{"formula": "CsAsSe₃(1 0 2̄) slab", "sg": "P2₁/c, #14", "xc": "r2SCAN", "remark": "on (10−2), next to Se", "Ea(H₂(g) dissociative adsorption, r2SCAN) [eV]": 1.112, "r2SCAN transition-state energy for H₂ dissociation [eV]": 1.11, "DFT-r2SCAN energy of side-by-side H₂ dissociation products [eV]": 0.34}
{"formula": "platinum silicide (Pt₃Si)", "sg": "C2/m, #12", "xc": "revTPSS", "ρ_calc [g/cm³]": 17.53, "total density of states (TDOS) at EF [per eV per atom]": 0.17, "measured": "density = 17.56 g/cm³ (α, low-temperature, GePt3 type)"}
{"formula": "NiRh3", "sg": "P63/mmc", "case": "(10-10) surface", "xc": "r2SCAN", "vacuum work function [eV]": 4.89}
{"formula": "Cu6ZnGe", "sg": "P-6m2", "xc": "PBEsol", "net magnetic moment μ [μB per atom]": 0.00}